In3GaSe4 [P3m1] / PBE+D3 / calculated lowest direct bandgap 0.331 eV